alpha-cristobalite silicon dioxide was studied in non-SCC DFTB (tight binding), where its energy relative to the anatase structure equals -311.1 meV/atom.